DFT results

| formula | system | theory | remark | polar displacement of the metals along the armchair axis at s = 0.12 Å [Å] | polar displacement of the metals along the armchair axis at s = 0.24 Å [Å] | polar displacement of the metals along the armchair axis at s = 0.37 Å [Å] | polar displacement of the metals along the armchair axis at s = 0.51 Å [Å] | polar displacement of the metals along the armchair axis at s = 0.6 Å [Å] | polar displacement of the metals along the armchair axis at s = 0.73 Å [Å] |
|---|---|---|---|---|---|---|---|---|---|
| SnS-structured monolayer PbSnSSe with Sn and S uppermost and Pb and Se lowermost | uniform polarization reversal at fixed lattice, s is the path length over all atoms | r2SCAN+rVV10 | not checked against measurements | 0.27 | 0.20 | 0.11 | 0.00 | -0.07 | -0.16 |